| Crystal | Symmetry | Case | Method | Remark | Result |
|---|---|---|---|---|---|
| monoclinic hafnium(IV) oxide | P2_1/c, #14 | Co interstitial defect (Co_i), at the lowest point of the migration energy curve | DFT (PBEsol) | a rival form or path lies close; the supercell may bias an open shell's anisotropy; not checked against measurements | lowest principal value of the elastic dipole (positive if it expands the crystal) (charge 0) 2.7 eV; middle principal value of the elastic dipole (positive if it expands the crystal) (charge 0) 5.0 eV; highest principal value of the elastic dipole (positive if it expands the crystal) (charge 0) 12.8 eV |
| 4H-carborundum | - | O–O complex (O_i–O_i), minimum-energy configuration at every charge state | r2SCAN meta-GGA | not checked against measurements | lowest principal value of the elastic dipole (positive if it expands the crystal) (charge 0) 17.1 eV; middle principal value of the elastic dipole (positive if it expands the crystal) (charge 0) 17.1 eV; highest principal value of the elastic dipole (positive if it expands the crystal) (charge 0) 36.3 eV |
| indium gallium zinc oxide | P2/m, #10 | Se-on-O substitution (SeO), cations ordered, energetically most favourable configuration at each charge | DD-r²SCAN | not checked against measurements | lowest principal value of the elastic dipole (positive if it expands the crystal) (charge +2, Fermi level at the valence band top) 16.0 eV; middle principal value of the elastic dipole (positive if it expands the crystal) (charge +2, Fermi level at the valence band top) 19.2 eV; highest principal value of the elastic dipole (positive if it expands the crystal) (charge +2, Fermi level at the valence band top) 35.3 eV |
| diamond cubic elemental silicon | - | substitutional Re (ReSi), minimum-energy configuration at every charge state | r2SCAN meta-GGA | - | lowest principal value of the elastic dipole (positive if it expands the crystal) (charge 0) 0.5 eV; middle principal value of the elastic dipole (positive if it expands the crystal) (charge 0) 0.5 eV; highest principal value of the elastic dipole (positive if it expands the crystal) (charge 0) 2.1 eV |
| 2H-aluminium nitride | - | Ge–O complex (GeAl–ON), minimum-energy configuration at every charge state | r2SCAN meta-GGA | not checked against measurements | lowest principal value of the elastic dipole (positive if it expands the crystal) (charge 0) 3.4 eV; middle principal value of the elastic dipole (positive if it expands the crystal) (charge 0) 3.4 eV; highest principal value of the elastic dipole (positive if it expands the crystal) (charge 0) 16.1 eV |
| theta-aluminum(III) oxide | - | Mg–H complex (Mg_Al–H_i), minimum-energy configuration at every charge state | HSEsol | the pair may not be bound; not checked against measurements | lowest principal value of the elastic dipole (positive if it expands the crystal) (charge -2, Fermi level at the valence band top) 12.3 eV; middle principal value of the elastic dipole (positive if it expands the crystal) (charge -2, Fermi level at the valence band top) 13.1 eV; highest principal value of the elastic dipole (positive if it expands the crystal) (charge -2, Fermi level at the valence band top) 17.9 eV |
| bromellite (beryllium monoxide) | - | C–vacancy complex (CO–VO), at the lowest point of the migration energy curve | r2SCAN meta-GGA | a rival form or path lies close; not checked against measurements | lowest principal value of the elastic dipole (positive if it expands the crystal) (charge 0) 8.5 eV; middle principal value of the elastic dipole (positive if it expands the crystal) (charge 0) 15.4 eV; highest principal value of the elastic dipole (positive if it expands the crystal) (charge 0) 16.6 eV |